First-principles data

According to r²SCAN, Ga substituting for Ge (Ga_{Ge}) (site 1 of 3) in Ge4Ni3PdSr2 in C222 (1 out of 12) has a ΔE_sub of 0.05 eV.

At the AM05 level, a neutral Pt vacancy (site 3 of 3) in Sr2Pt4PdGa3 in P-4m2 (30-atom cell) shows a DOS within ~0.4 eV of EF of 0.441 states/eV per atom.

According to r²SCAN, the (100) surface of Nb2NiGe2 in C2/m (8.6 Å film) has a WF of 4.28 eV.

At the WC level, the (100) surface plane of Au3Ga2Y in C2/m (d_slab = 22.9 Å) (remark: doubtful: it includes the strain energy of another functional's geometry) shows a surface energy of 1.32 J/m2.

According to evGW0@r2SCAN, HHfITe in R3m has a calculated electronic band gap of 2.30 eV.

At the PET-MAD-S 1.6 (machine-learned potential) level, a neutral Sc vacancy in MgSc2Hf in P4/mmm (48-atom cell, from the pure elements) shows a ΔEf of 1.75 eV.

At the HSE06 level, Zn substituting for Ag (Zn_{Ag}) in AgPdY2 in Fm-3m (1 out of 8) shows a ΔE_sub of -0.09 eV.

According to vdW-DF-cx, a neutral Nb vacancy defect (Vac_{Nb}) in BrCl2NbO in C2 (30 atoms per supercell) has a calculated maximum bandgap in the neighbourhood of the Fermi energy of 0.708 eV and a calculated occupied-unoccupied gap of 0.456 eV.

At the rVV10 level, CaS2C2O6F6 in R-3 shows an average volume per atom of 15.0 Å³ per atom.

According to LDA, ordered TiCl1.5I1.5 in Amm2 has a highest spin magnetic moment among all atomic sites of 0.000 Bohr magnetons.

According to GGA-PBEsol, Sc6HfZrO12 in Pm has a formation energy from the elements of -3.48 eV/atom.

According to GGA-PBEsol, the (110) surface of Co3Al in Fm-3m (7.9 Å film) has a nearest-neighbor distance averaged over all atoms of 2.366 Å, a distance between the top and bottom atomic planes of the slab of 6.258 Å and a smallest interatomic separation of 2.336 Å.

At the HSE06 level, a thin (10-10)-oriented layer of Al3Ir2PdZr3 (film thickness ~12 Å, plane indexed on the ordered lattice, Ta replacing the outermost Zr atoms) shows a DOS within ~0.2 eV of EF of 0.467 states/eV per atom.

According to r²SCAN, the (0001) surface plane of Co3Nb in R-3m (d_slab = 14.4 Å) (remark: doubtful) has a WF of 4.88 eV.

At the GGA-PBEsol level, CuF6Sn in P-1 shows a highest spin magnetic moment among all atomic sites of 0.753 Bohr magnetons.

At the r²SCAN level, the (11-20) surface plane of F3Ir in R-3c (d_slab = 4.9 Å) shows an ionization energy of 6.80 eV.

According to r2SCAN+D4, neutral interstitial Li (Li_{i}) in Cs3PS3 in R3m (56 atoms per supercell) has a total spin moment ms of the cell of 1 Bohr magnetons and a highest spin magnetic moment among all atomic sites of 0.312 Bohr magnetons.

According to HSE06, Fe3MnSi4 in R3 has a DOS within ~0.4 eV of EF of 0.357 states/eV per atom, a spin polarization near EF of -42.89 % and a highest spin magnetic moment among all atomic sites of 2.481 Bohr magnetons.

According to r2SCAN+SOC, Au2RhY in I4/mmm has an average volume per atom of 18.1 Å³ per atom.

According to HISS, the (100) surface plane of Cl2Fr4O in I4/mmm (d_slab = 8.7 Å) has an ionization energy of 3.00 eV.

According to GGA-PBEsol, Cd substituting for Au (Cd_{Au}) in AuTi2V in P4/mmm (1 out of 8) has a DOS within ~0.4 eV of EF of 1.169 states/eV per atom.

At the HSEsol level, a sheet of Tl2ReBr6 in C2/m (1 layer) (remark: not the ground state) shows a hole effective mass (harmonic mean over directions) of 1.183 m_0 and a highest spin magnetic moment among all atomic sites of 2.220 Bohr magnetons.

According to r²SCAN, the (0001) surface of Pt4B in R-3m (5.3 Å film) has a surface energy of 1.31 J/m2.

At the LDA level, the (100) surface plane of BaBiFS2 in P4/nmm (d_slab = 8.4 Å) shows an ionization energy of 5.29 eV.

At the r²SCAN level, the (10-10) surface plane of As2SSc3 in P-3m1 (d_slab = 13.1 Å) shows a WF of 3.90 eV.

At the GGA-PBEsol level, Co4GaAl3 in Pmmm shows a calculated electronic band gap of 0.00 eV.

At the r²SCAN level, the (100) surface plane of Hf3Si in I4/mmm (d_slab = 8.2 Å) shows a DOS within ~0.2 eV of EF of 0.972 states/eV per atom.

According to HSE06, the (11-20) surface of Zr2B in R3m (9.5 Å film) (remark: doubtful: the cells may differ in a second way, such as a distortion that only some of them made, so their differences needn't come from the stated change) has a DOS within ~0.2 eV of EF of 0.623 states/eV per atom.

According to BEEF-vdW, FeIrRhSc in F-43m (remark: doubtful: it includes the strain energy of another functional's geometry) has a formation energy from the elements of -0.48 eV/atom.

According to r²SCAN, the (010) surface plane of AgAu4Cu3Sn4 in C2/m (d_slab = 19.6 Å) has a surface energy of 0.82 J/m2.

At the r²SCAN level, a neutral N vacancy defect (Vac_{N}) (site 2 of 3) in CHf3N2 in P4/mmm (48 atoms per supercell) shows an average outward displacement of the defect's nearest neighbors of 0.007 Å and a maximum host-atom displacement of 0.022 Å.

According to GGA-PBEsol, MnBiO4 in I41/amd has an average volume per atom of 13.8 Å³ per atom.